Computed values

orthorhombic CsPbBr₃, -2.4% uniaxial strain along [010], other dimensions held / HSE06 / theoretical energy band gap: 3.85 eV